DFT results

At the DFT-r2SCAN level, the (10-10) surface of Zr15WN16 (space group No. 164) shows a surface energy of 2.0 J/m2.
At the DFT-r2SCAN level, the (210) surface of BiRhS (space group No. 198) shows a surface energy of 1.0 J/m2.
According to DFT-r2SCAN, the (0001) surface of Ru2B (space group P63/mmc) has a surface energy of 2.6 J/m2.
According to DFT-r2SCAN, the (01-12) surface of PbB2O4 (lead metaborate) (space group No. 161) has a surface energy of 0.3 J/m2.